Computed values

Task: estimate the HSEsol result for $\mathrm{Co_{Ru}}$ (next to 3 Ge, 6 Ru and 4 Si) in ordered RuGe$_{0.5}$Si$_{0.5}$ (space group P2$_1$) (1/16 substitution).
Answer: M$_{tot}$ per cell 1 μB and largest on-site spin moment 1.598 μB

Task: estimate the DFT-PBE result for neutral $\mathrm{V_{Sn}}$ (site 2 of 2) in ordered Sn$_{0.75}$Si$_{0.25}$O$_2$ (space group Cmmm) (24-atom host supercell).
Answer: M$_{tot}$ per cell 4 μB and largest on-site spin moment 0.465 μB

Task: estimate the DFT-PBEsol result for O substituting for N (next to 1 Ge and 2 Si) in GeSi5N8 (space group I-4) (1 in 16).
Answer: M$_{tot}$ per cell 0.999 μB and largest on-site spin moment 0.331 μB

Q: What does DFT-PBEsol give for neutral $\mathrm{Al_{As}}$ (site 1 of 4) in ordered AlAs$_{0.875}$Sb$_{0.125}$ (space group C2) (32-atom host supercell) (remark: doubtful)?
A: The M$_{tot}$ per cell is 0.355 μB and the largest on-site spin moment is 0.039 μB.

Task: estimate the DFT-PBEsol result for $\mathrm{Au_{Hg}}$ in ordered Hg$_{0.5}$Zn$_{0.5}$S (space group P6$_3$mc) (1/8 substitution) (remark: doubtful: the moment doesn't fit the electron count, so bands are partly filled on this k-mesh).
Answer: M$_{tot}$ per cell 0.555 μB and largest on-site spin moment 0.113 μB

Task: estimate the r2SCAN+rVV10 result for a neutral H interstitial in Cs2MnTe2 (space group C2/c) (30-atom cell).
Answer: M$_{tot}$ per cell 1 μB and largest on-site spin moment 4.347 μB

Q: What does DFT-PBEsol give for neutral $\mathrm{F_{i}}$ in Al$_{10}$CuLiO$_{16}$ (space group P2/m) (28-atom host supercell)?
A: The M$_{tot}$ per cell is 1 μB and the largest on-site spin moment is 0.610 μB.

Task: estimate the DFT-PBEsol result for neutral $\mathrm{C_{i}}$ in ordered Ge$_{0.2}$Si$_{0.8}$C (space group I$\bar{4}$m2) (50-atom host supercell) (remark: doubtful: the moment doesn't fit the electron count, so bands are partly filled on this k-mesh).
Answer: M$_{tot}$ per cell 1.888 μB and largest on-site spin moment 0.681 μB

Q: What does DFT-PBEsol give for $\mathrm{Pb_{In}}$ in Al$_3$Ga$_2$InN$_6$ (space group Cm) (1/4 substitution) (remark: doubtful)?
A: The M$_{tot}$ per cell is 0.889 μB and the largest on-site spin moment is 0.158 μB.

Task: estimate the r2SCAN+D3(BJ) result for $\mathrm{N_{O}}$ (next to 3 Al) in AlIn$_2$O$_6$Sc (space group P$\bar{6}$m2) (1/18 substitution).
Answer: M$_{tot}$ per cell 1 μB and largest on-site spin moment 0.646 μB

Q: What does DFT (LDA) give for neutral $\mathrm{Se_{Mo}}$ in 2H-molybdenum(IV) selenide (24-atom host supercell) (remark: doubtful)?
A: The M$_{tot}$ per cell is 0.428 μB and the largest on-site spin moment is 0.095 μB.

Task: estimate the DFT-PBEsol result for a neutral Co-on-Al antisite (next to 6 Al and 8 Cu) in CoCu2Al3 (space group P4/mmm) (24-atom cell) (remark: doubtful).
Answer: M$_{tot}$ per cell 2.149 μB and largest on-site spin moment 0.740 μB